{"formula": "monoclinic HfO2", "sg": "P21/c", "case": "(Al(Hf) + H(i)) complex, μ_tot(q = +1) = 1 μB, μ_tot(q = 0) = 0 μB", "xc": "DD-r2SCAN", "remark": "the same atoms are lower as another defect; the host also self-traps holes; from an extrapolated curve; such barriers missed their lab check, and real ones can be far lower", "classical capture barrier from the configuration-coordinate curves (hole capture at charge 0) [eV]": 0.01, "Marcus capture barrier (hole capture at charge 0) [eV]": 0.02}